NiFeP₂S₆ (space group C2) | PBEsol | net spin moment 0.2 μB per atom
CrTaN₂ (space group P-3m1), fixed TaMoN₂ cell | PW91 | net spin moment 0.3 μB per atom
CoFeCrScO₆ (space group R3), [1-100]–[0001] shear strain: +0.75% | HSE06 | net spin moment 0.8 μB per atom
manganese(II) fluoride (space group P4₂/mnm), fixed NiF₂ cell | WC | net spin moment 0.0 μB per atom